| compound | space group | method | cell volume per atom [Å3/atom] |
|---|---|---|---|
| Ta10Ge3Si3 | Fmm2 | PET-OMat-S (machine-learned potential) | 16.4 |